DFT results

At the r²SCAN level, orthorhombic Cs4K2O6 in Amm2, No. 38 shows a cell volume per atom of 23 Å3/atom.
At the r2SCAN+rVV10 level, hexagonal La-Be compound LaBe2 in P6/mmm, No. 191 shows a cell volume per atom of 20 Å3/atom.
At the r2SCAN+rVV10 level, triclinic calcium fluoride Ca7F12 in P-1, No. 2 shows a cell volume per atom of 15 Å3/atom.
At the r²SCAN level, Th3Pt3Sb4 in I-43d shows a cell volume per atom of 24 Å3/atom.
At the PBE level, hexagonal Ba-Ir-Zn compound BaIr3Zn2 in P6/mmm, No. 191 shows a cell volume per atom of 19 Å3/atom.
According to r2SCAN+rVV10, AcGaO in R-3m has a cell volume per atom of 22 Å3/atom.
According to PBEsol, cubic Sr-Tl compound Sr3Tl13 in Im-3m, No. 229 has a cell volume per atom of 29 Å3/atom.
According to r2SCAN+rVV10, orthorhombic silver mercury arsenide Ag2HgAs2 in Cmcm, No. 63 has a cell volume per atom of 25 Å3/atom.
According to r²SCAN, hexagonal calcium copper aluminum silicide Ca2CuAlSi2 in P-6m2, No. 187 has a cell volume per atom of 22 Å3/atom.
According to r²SCAN, tetragonal BNSc3 in I4mm, No. 107 has a cell volume per atom of 16 Å3/atom.
According to optB86b-vdW, (HF)4(NF3) in P1 has a cell volume per atom of 12 Å3/atom.
At the rev-vdW-DF2 level, TiGeO3 in R-3 shows a cell volume per atom of 14 Å3/atom.